Calculations on Ir<sub>8</sub>Si [I4/mmm] (with the lattice vectors of Ni<sub>8</sub>Si) with DFT-HSE06 yield a DOS within ~0.2 eV of E<sub>F</sub> of 0.660 states/eV per atom. Calculations on CoPt<sub>7</sub> [I4/mmm] with PET-OMat-S (machine-learned potential) yield a ΔE<sub>f</sub> of 0.0 eV atom⁻¹. With CHGNet 0.3.0 (machine-learned potential), we obtain for TiV<sub>3</sub>C<sub>3</sub> [R3m] ((0001) biaxial strain, ε = +3%) an energy relative to the unstrained structure of 17.93 meV per atom and an average in-plane stress (σ<sub>xx</sub> + σ<sub>yy</sub>)/2 (tensile > 0) of 9.036 GPa. Calculations on Hf5Bi4 [I4/m] (+1.6% biaxial strain in the (001) plane) with DFT-HSE06 yield a calculated energy gap of 0.0 eV. Calculations on CrAu<sub>6</sub>In [P4/mmm] (AFM stacking of FM (001) layers) with DFT-r2SCAN yield a volume of 18 A^3/atom. With DFT-r2SCAN, we obtain for Sc4PtCo2Ga [R-3m] an elastic constant C<sub>13</sub> of 55.40 GPa, an elastic constant C<sub>33</sub> of 214.3 GPa, an elastic constant C<sub>44</sub> of 59.18 GPa, a largest local spin magnetic moment μ<sub>spin</sub> of 1.565 μB, a Poisson's ratio (Hill) of 0.252 and a longitudinal wave speed c<sub>L</sub> in a polycrystal of 5.308 km/s. With DFT-HSE06, we obtain for orthorhombic calcium zirconate [Pnma] (+1.6% [010] uniaxial strain) a lowest photon energy hν with α ≥ 10 μm⁻¹ of 5.898 eV, an optical reflectance for 589 nm light of 11.28 %, an index of refraction n for 589 nm light of 2.011, an extinction coefficient at 589 nm of 0.000, an index of refraction n for 193 nm light of 2.807 and an extinction coefficient at 193 nm of 0.475. In experiments on unstrained CaZrO3 (orthorhombic perovskite, Pnma), the refractive index is 2.06 (at 589 nm, greatest principal value). Calculations on GaSnBi [I4mm] with DFT-r2SCAN yield a volume of 26 A^3/atom.